First-principles data

Calculations on the neutral V_O defect in K3ReC4N4O2 (P-1, #2) (simulation box of 28 atoms) with r2SCAN+rVV10 yield a net spin moment of the cell of 2 μB.